{"compound": "Mo3WN4", "space_group": "P2/m", "system": "+3% [010] uniaxial strain", "method": "PBE", "density of electronic states g(E) within roughly 0.2 eV on either side of the Fermi level [states/eV per atom]": 0.442, "strain energy per atom [meV/atom]": 12.94, "σ_uniaxial (tensile > 0) [GPa]": 13.64}